Computed values

Task: estimate the DFT-r2SCAN result for RuRh3Zn2 in P4/mmm.
Answer: states at the Fermi level 0.59 per eV per atom

Task: estimate the DFT-r2SCAN result for intermetallic Ba2Cu3Au in Fmmm, no. 69.
Answer: states at the Fermi level 0.39 per eV per atom

Q: What does DFT-r2SCAN give for UGa2 in P6/mmm?
A: The states at the Fermi level is 0.64 per eV per atom.

Q: What does DFT-r2SCAN give for the calcium bismuth fluoride Ca2BiF2 in I4/mmm, no. 139?
A: The states at the Fermi level is 0.12 per eV per atom.

Q: What does DFT-r2SCAN give for Pd2Ag5 in C2/m?
A: The states at the Fermi level is 0.25 per eV per atom.

Q: What does DFT-r2SCAN give for YMg3Ni8 in R3m?
A: The states at the Fermi level is 1.01 per eV per atom.

Q: What does DFT-r2SCAN give for the barium gold germanide BaAuGe2 in Cmcm, no. 63?
A: The states at the Fermi level is 0.40 per eV per atom.

Task: estimate the DFT-r2SCAN result for intermetallic MnPd3Pt in Cmcm, no. 63.
Answer: states at the Fermi level 0.92 per eV per atom